Compound & Case & Theory & Remark & Result \\
\hline
underdense amorphous InGaZnO₄ of density 5.24 g/cm³ & O atom (bonded to 1 Ga and 2 Zn; 3.48 Å from the defect) at an O vacancy (charge +2; the missing O was bonded to 1 In and 3 Zn; nearest metals In at 2.2 Å, Zn at 2.3 Å, Zn at 2.4 Å, Zn at 2.5 Å and Ga at 3.6 Å) & r2SCAN & such values missed their lab check; a learned potential made the glass; includes a lasting rearrangement of the glass & ¹⁷O quadrupole coupling constant (C_Q) 4.80 MHz; electric field gradient asymmetry parameter 0.39 \\
amorphous oxide with a metal composition of In:Ga:Zn = 2:1:2 & O atom (bonded to 2 In and 2 Zn; 3.35 Å from the defect) at interstitial H (charge -1; as a hydroxyl; nearest metals Zn at 2.3 Å, Zn at 2.4 Å, In at 2.5 Å, In at 2.7 Å and In at 3.3 Å) & HSE06 on r2SCAN geometries & such values missed their lab check; a learned potential made the glass; metals trap two of the electrons, and in HSE06 such forms are almost never as stable as charge +1; includes a lasting rearrangement of the glass; the sign means little, as η is near 1 & ¹⁷O quadrupole coupling constant (C_Q) -2.63 MHz \\
amorphous oxide with a metal composition of In:Ga:Zn = 2:1:1 & O atom (bonded to 1 In, 2 Ga and 1 Zn; 3.89 Å from the defect) at interstitial H (charge -1; as a hydroxyl; nearest metals In at 2.6 Å, In at 2.7 Å, Zn at 2.8 Å, Ga at 2.8 Å and Zn at 3.2 Å) & HSE06 on r2SCAN geometries & such values missed their lab check; a learned potential made the glass; it may ionize in a larger cell; metals trap two of the electrons, and in HSE06 such forms are almost never as stable as charge +1 & ¹⁷O quadrupole coupling constant (C_Q) -3.28 MHz \\
amorphous oxide with a metal composition of In:Ga:Zn = 10:1:1 & O atom (bonded to 4 In at 2.05 to 2.30 Å), defect-free, melt-quenched sample 4 & HSE06 on r2SCAN geometries & such values missed their lab check; a learned potential made the glass & ¹⁷O quadrupole coupling constant (C_Q) 1.93 MHz \\
amorphous oxide with a metal composition of In:Ga:Zn = 3:1:2 & O atom (bonded to 1 In and 3 Zn; 3.16 Å from the defect) at interstitial H (charge -1; as a hydroxyl; nearest metals Zn at 2.5 Å, Ga at 2.6 Å, Zn at 2.6 Å, Zn at 2.6 Å and In at 2.7 Å) & HSE06 on r2SCAN geometries & such values missed their lab check; a learned potential made the glass; it may ionize in a larger cell; metals trap two of the electrons, and in HSE06 such forms are almost never as stable as charge +1; includes a lasting rearrangement of the glass & ¹⁷O quadrupole coupling constant (C_Q) -1.58 MHz \\